Compound, System, Method, Mean bond length of Hf (inside a domain) [Å], Mean bond length of Hf (at the wall) [Å], Mean bond length of Hf (at the moving wall's transition state) [Å]
(010) 180° DW in polar Pca21-phase HfO2, "with the tetragonal pattern reversed and the polar layers shifted by half a cell, strained across the polar axis by 0% along a and +3% along b", r²SCAN+rVV10, 2.157, 2.167, 2.192